(111)-oriented B2 HfPd surface by r2SCAN → γ_surf 1.8 J m-2
(130)-oriented Ac₃SbP₂ surface (space group No. 71) by r2SCAN+rVV10 → γ_surf 0.7 J m-2
(011)-oriented Rb₂Zn₃Se₄ surface (space group No. 72) by r2SCAN → γ_surf 0.3 J m-2
(10-17)-oriented Hf₂TaW₃ surface (space group No. 166) by r2SCAN → γ_surf 3.2 J m-2
(100)-oriented SnTa₄Nb₄O₂₁ surface (space group No. 13) by r2SCAN → γ_surf 0.5 J m-2
(121)-oriented Pt₄Zn surface (space group No. 87) by r2SCAN → γ_surf 1.5 J m-2
ZnSc11N12 (space group Cmmm), (203) surface by PBEsol → γ_surf 1.3 J m-2
(001)-oriented NdOsSi₃ surface (space group No. 107) by r2SCAN → γ_surf 1.6 J m-2
(001)-oriented La₁₂AgTa₃O₂₈ surface (space group No. 10) by r2SCAN → γ_surf 1.0 J m-2
(120)-oriented RaAg₂GeS₄ surface (space group No. 40) by r2SCAN+rVV10 → γ_surf 0.6 J m-2
(100)-oriented Zr₄N₅H surface (space group No. 79) by r2SCAN → γ_surf 1.7 J m-2
(10-13)-oriented AgHgAl surface (space group No. 164) by r2SCAN → γ_surf 0.5 J m-2